Simulation summary

Q: What does r2SCAN give for Rb2KTaSe4 [I-42m]?
A: The ρ_calc is 4.19 g cm⁻³ and the cohesive energy per atom is 3.87 eV/atom.

Q: What does r2SCAN give for orthorhombic Ca2GeZn [No. 38]?
A: The ρ_calc is 3.54 g cm⁻³, the decomposition energy ΔEd (compound minus competing phases) is 66 meV per atom, the cohesive energy per atom is 2.91 eV/atom and the DOS at EF is 0.42 per eV per atom.

Q: What does PBE give for tetragonal Al4B12La3 [No. 139]?
A: The ρ_calc is 4.40 g cm⁻³, the decomposition energy ΔEd (compound minus competing phases) is 45 meV per atom, the cohesive energy per atom is 5.80 eV/atom and the DOS at EF is 0.24 per eV per atom.

Q: What does r²SCAN+rVV10 give for TiNb3C2 [Pm]?
A: The ρ_calc is 7.08 g cm⁻³, the cohesive energy per atom is 7.41 eV/atom and the DOS at EF is 0.30 per eV per atom.

Task: estimate the r2SCAN result for cubic FeLiPd2 [No. 225].
Answer: ρ_calc 8.51 g cm⁻³, decomposition energy ΔEd (compound minus competing phases) 5 meV per atom, cohesive energy per atom 3.89 eV/atom and DOS at EF 0.60 per eV per atom

Task: estimate the r²SCAN+rVV10 result for orthorhombic Cs2P2S6 [No. 71].
Answer: ρ_calc 2.94 g cm⁻³, decomposition energy ΔEd (compound minus competing phases) -66 meV per atom and cohesive energy per atom 3.56 eV/atom

Q: What does r2SCAN give for monoclinic In2NiPd [No. 12]?
A: The ρ_calc is 9.20 g cm⁻³, the decomposition energy ΔEd (compound minus competing phases) is 47 meV per atom, the cohesive energy per atom is 3.74 eV/atom and the DOS at EF is 0.41 per eV per atom.

Task: estimate the PBE result for tetragonal ErIrSi3 [No. 107].
Answer: ρ_calc 8.63 g cm⁻³, decomposition energy ΔEd (compound minus competing phases) 2 meV per atom and DOS at EF 0.26 per eV per atom

Q: What does r²SCAN+rVV10 give for hexagonal Br3CrNa4Se2 [No. 194]?
A: The ρ_calc is 3.91 g cm⁻³, the decomposition energy ΔEd (compound minus competing phases) is 37 meV per atom and the cohesive energy per atom is 3.30 eV/atom.

Q: What does r2SCAN give for monoclinic AlGd2Ge2 [No. 15]?
A: The ρ_calc is 7.46 g cm⁻³, the decomposition energy ΔEd (compound minus competing phases) is -11 meV per atom, the cohesive energy per atom is 4.67 eV/atom and the DOS at EF is 0.22 per eV per atom.

Task: estimate the r2SCAN result for cubic Pb2Rb2Te3 [No. 199].
Answer: ρ_calc 4.72 g cm⁻³, decomposition energy ΔEd (compound minus competing phases) 73 meV per atom and cohesive energy per atom 2.74 eV/atom

Task: estimate the r2SCAN result for monoclinic CrCs2MoS4 [No. 5].
Answer: ρ_calc 3.60 g cm⁻³ and cohesive energy per atom 3.87 eV/atom